Crystal, Symmetry, Method, Result
cubic Zr4C3O, Pm-3m, PBEsol, "D(E) averaged from about 0.4 eV below to about 0.4 eV above EF 0.270 states/eV per atom; GH 170.7 GPa; aggregate Young's modulus Y (VRH) 413.8 GPa; highest Γ-point phonon frequency of the simulation cell 529.3 cm-1; Poisson's ratio νH in the Hill approximation 0.212; speed of sound (longitudinal, polycrystalline) 8.198 km/s"
tetragonal In4P3Sb, I-42m, PET-OMat-S (machine-learned potential), GH 28.24 GPa; aggregate Young's modulus Y (VRH) 71.55 GPa; stiffness matrix element C11 76.81 GPa; stiffness matrix element C12 38.77 GPa; stiffness matrix element C13 38.75 GPa; stiffness matrix element C33 74.03 GPa